Calculated properties

| Compound | Space group | Method | Remark | Highest-frequency Γ mode without LO–TO splitting [cm^-1] |
|---|---|---|---|---|
| Mg5STe4 | R3m | PET-MAD-S 1.6 (machine-learned potential) | without LO-TO splitting | 369 |
| Fe3Pt3PdNi5 | Pm | PET-OMat-S (machine-learned potential) | without LO-TO splitting | 243 |